Task: estimate the B3LYP-D4/C-PCM result for the intermediate formed during Mo–O scission of the MoO3 model cluster MoO2(OH)-OMoO2OH by aqueous HF (2 further explicit waters, etchant at 1 mol/L, a path on which the metal first binds the new group; at this point: with the bond whole and a new group other than water on the metal).
Answer: distance between the central Mo and the leaving O 1.936 angstrom, d(Mo–F) of the new bond 1.917 angstrom and ∠(new bond, bond to LG) 150 °

Task: estimate the B3LYP-D4/C-PCM result for the third TS in the Mo-O bond-breaking reaction between HF2⁻(aq) and the MoO3 model cluster MoO2(OH)-OMoO2OH (4 further explicit waters, etchant at 1 mol/L, a path on which the metal first binds the new group; at this point: H transfer).
Answer: distance between the central Mo and the leaving O 2.241 angstrom and imaginary frequency magnitude 699 cm^-1

Q: What does B3LYP-D4/C-PCM give for the transition state in the aqueous cleavage of the Mo-O bond of MoO2(OH)-OMoO2OH (a cluster model of MoO3) by acid hydrolysis with H3O⁺ (1 further explicit water, etchant at 1 mol/L, hydrolysis; at this point: Mo-O breaks and H transfer)?
A: The distance between the central Mo and the leaving O is 2.282 angstrom and the imaginary frequency magnitude is 510 cm^-1.